{"formula": "Al2O3(1-102) (α phase, hydroxylated, terminal OH: 4.1 nm⁻², bridging OH: 4.1 nm⁻²)", "case": "O atom (in C5H7O2; bonded to C, and to Al of the surface; accepting an H bond from O; O-C 1.28 Å, O-surface Al 1.86 Å) of reacted acetylacetone (enol) (split into C5H7O2 (on Al) and H (on O)), surface coverage 0.82 nm⁻²", "xc": "PBEsol ΔSCF on r²SCAN+rVV10 geometries", "remark": "not checked against measurements; other products may be lower", "O 1s XPS chemical shift from O bound to C in gas-phase acetylacetone (Hacac) [eV]": -0.39}
{"formula": "C54-type TiSi2(001), clean and reconstructed, after I adsorption at 3.8 nm⁻²", "case": "removal of one surface atom as TiI(g), surface area of 1.57 nm² per cell", "xc": "rev-vdW-DF2//r²SCAN+rVV10", "remark": "not checked against measurements; a rebuilt layer, which a real surface needn't reach; an upper bound; r2SCAN+rVV10's magnetism here may be an artefact", "energy required for removal at the least strongly held site found, any ligands being taken from the surface [eV]": 6.31}
{"formula": "diamond cubic silicon", "case": "oxygen-gold pair (O_i–Au_Si), total spin moment of 0 μB in the +1 charge state and 1 μB in the 0 charge state", "xc": "HISS", "remark": "from an extrapolated curve; such barriers missed their lab check, and real ones can be far lower", "classical electron capture barrier at charge +1 from the configuration coordinate diagram [eV]": 1.87, "classical barrier to hole trapping by the defect in charge state 0, from configuration-coordinate curves [eV]": 0.16}
{"formula": "wurtzite AlN", "sg": "P63mc", "case": "C on N's site next to Ca on Al's site, charge +1, spin 1/2, about Cs symmetry", "xc": "HSE", "remark": "this charge is never the stable one", "total spin population on the Al atoms [electrons]": -0.01, "total spin population on the C atoms [electrons]": -0.01, "total spin population on the Ca atoms [electrons]": 0.05, "total spin population on the N atoms [electrons]": 0.96}
{"formula": "α-cristobalite SiO2(101) with 4.9 single silanols per nm²", "case": "reaction Si-O-H* + Sn(NMe2)4 → Si-O-Sn(NMe2)3* + HNMe2 (next cycle's ligand exchange; following O-H* + SiCl4 → O-SiCl3* + HCl and then O-SiCl3* + H2O → O-SiCl2(OH)* + HCl and then O-SiCl2(OH)* + H2O → O-SiCl(OH)2* + HCl and then O-SiCl(OH)2* + H2O → O-Si(OH)3* + HCl; the grafted Si is bonded to one O of the surface), 1.63 nm² cell", "xc": "r²SCAN+rVV10", "remark": "this method missed its lab check on barriers", "activation energy E_a measured from the adsorbed state [eV]": 0.27, "E_TS relative to the separated reactants [eV]": -1.24, "backward activation energy from the adsorbed product complex [eV]": 0.87, "maximum rise in energy from any state to a later one on the full reaction and desorption profile [eV]": 0.89}
{"formula": "AuAl2 (purple gold)", "sg": "Fm-3m", "case": "sulfur trapped by the aluminum vacancy", "xc": "PBEsol on rescaled r²SCAN geometries", "remark": "not checked against measurements; the lowest interstitial has a host atom off its site, which may take a high barrier to reach; in the undisturbed crystal it would dissolve less, bind to vacancies more strongly and perhaps move faster", "base-10 logarithm of the number of vacancies per host atom needed to bind half of the sulfur atoms at 100 °C": -28.1, "base-10 logarithm of the number of vacancies per host atom needed to bind half of the sulfur atoms at 400 °C": -15.6, "base-10 logarithm of the number of vacancies per host atom needed to bind half of the sulfur atoms at 800 °C": -9.8}
{"formula": "gas-phase protolysis Ir(acac)3 + HI → Ir(acac)2I + Hacac", "case": "Hacac: acetylacetone (enol), acac: acetylacetonate", "xc": "transition-state theory with Eckart tunneling on ωB97M-V//ωB97X-D3(BJ)", "remark": "this method missed its lab check on rates", "log10 of the per-collision reaction probability at 100 °C in the high-pressure limit": -16.7, "log10 of the per-collision reaction probability at 200 °C in the high-pressure limit": -13.9, "log10 of the per-collision reaction probability at 300 °C in the high-pressure limit": -12.1, "log10 of the per-collision reaction probability at 400 °C in the high-pressure limit": -10.9}
{"formula": "non-crystalline In–Ga–Zn oxide with [In]:[Ga]:[Zn] = 1:4:1", "case": "Zn atom (bonded to 5 O; 2.54 Å from the defect) at interstitial H (charge +1; as a hydroxyl; nearest metals Zn at 2.5 Å, Ga at 2.5 Å, Ga at 2.6 Å, Zn at 2.6 Å and Ga at 2.7 Å)", "xc": "r²SCAN", "remark": "such values missed their lab check; a learned potential made the glass; the sign means little, as η is near 1", "⁶⁷Zn C_Q [MHz]": -20.0, "asymmetry η_Q of the quadrupole coupling tensor": 0.95}
{"formula": "reaction Ru(C6H6)(chd)* → Ru(C6H6)* + chd* on Ru(10-15) precovered with 5.9 O per nm²", "case": "1.69 nm² cell, chd: 1,3-cyclohexadiene", "xc": "harmonic transition-state theory on r²SCAN+rVV10//rev-vdW-DF2", "remark": "the same calculation in rev-vdW-DF2 missed its lab check on clean surfaces' barriers; the layer rearranges into a higher form than its reference, and a lower one may exist; an adsorbate's ring lies on the surface, and has nearly left its metal; the barrier may be far too high, as the path may not begin at the reactant's lowest pose; the search may have missed a lower arrangement of the layer; no saddle was found on the path; may be too fast, as any rise to the separated fragments isn't counted", "log10 of the forward rate constant in s⁻¹ at 200 °C": 5.2, "log10 of the forward rate constant in s⁻¹ at 300 °C": 7.0, "log10 of the forward rate constant in s⁻¹ at 400 °C": 8.3}
{"formula": "Ga7AlAs8", "sg": "F-43m", "case": "cobalt-on-gallium substitution (CoGa), ordered alloy, Wyckoff position 4a, coordinated by 4 As at an average distance of 2.46 Å", "xc": "HSE", "remark": "this method missed its lab check", "upper limit of the stable charge-state range [e]": 0.00, "lower limit of the stable charge states [e]": -1}
{"formula": "H elimination from adsorbed Si3H8 to adsorbed SiH3SiHSiH3 on Si-terminated PtSi(011) (lattice axes b < a < c) carrying 5.1 F/nm²", "case": "in-plane cell area 1.58 nm²", "xc": "RPBE//rev-vdW-DF2", "remark": "not checked against measurements; it may split as it lands", "surface reaction energy ΔE, each adsorbate in its own cell [eV]": 0.42}
{"formula": "HfZrO4", "sg": "P21", "case": "Ca on Zr's site, an ordered alloy", "xc": "DD-RSH-CAM", "remark": "a further charge may be stable", "upper limit of the stable charge-state range [e]": 0.00, "lower limit of the stable charge states [e]": -2}
{"formula": "SiH2CH3 adsorbed on Ni/Si-terminated NiSi(111) precovered with 1.9 Me-amd per nm²", "case": "1.54 nm² cell, Me-amd: N,N'-dimethylacetamidinate", "xc": "RPBE//rev-vdW-DF2", "remark": "the same calculation in rev-vdW-DF2 missed its lab check on clean surfaces; the layer rearranges into a higher form than its reference, and a lower one may exist; the search may have missed a lower arrangement of the layer; the clean surface's cell may differ in width", "change in E_ads with respect to the pristine surface (positive = less strongly bound) [eV]": -0.10}
{"formula": "amorphous GaZnO_x (Ga/Zn = 1/5)", "case": "Ga atom (bonded to 4 O; 3.80 Å from the defect) at an O vacancy (charge 0; the missing O was bonded to 1 Ga and 2 Zn; nearest metals Zn at 1.6 Å, Zn at 1.6 Å, Ga at 1.6 Å, Zn at 3.2 Å and Zn at 3.4 Å)", "xc": "r²SCAN", "remark": "not checked against measurements; a learned potential made the glass; with the core hole its sign may differ", "initial-state ΔBE(Ga 1s) vs. the Ga mean in the defect-free film [eV]": 0.09, "initial-state Ga 1s core-level binding energy shift relative to the same atom in the defect-free structure [eV]": -0.01}
{"formula": "non-crystalline In–Ga–Zn oxide with [In]:[Ga]:[Zn] = 3:2:1", "case": "O atom (bonded to 2 In and 1 Ga; 3.06 Å from the defect) at an O vacancy (charge 0; the missing O was bonded to 3 In and 1 Ga; nearest metals Ga at 1.6 Å, In at 2.0 Å, In at 2.6 Å, In at 2.6 Å and In at 3.6 Å)", "xc": "r²SCAN", "remark": "not checked against measurements; a learned potential made the glass; with the core hole its sign may differ", "initial-state ΔBE(O 1s) vs. the O mean in the defect-free film [eV]": -0.65, "initial-state O 1s core-level binding energy shift relative to the same atom in the defect-free structure [eV]": -0.25}
{"formula": "2nd intermediate of Ti-O scission in TiO2 wet etching (etchant H3PO4, water solvent, cluster model Ti(OH)F2-OTi(OH)3)", "case": "3 further explicit waters, etchant at 1 mol/L, a path on which the metal first binds the new group; at this point: with the bond whole and a new group other than water on the metal", "xc": "B3LYP-D4/C-PCM", "distance between the central Ti and the leaving O [Å]": 1.807}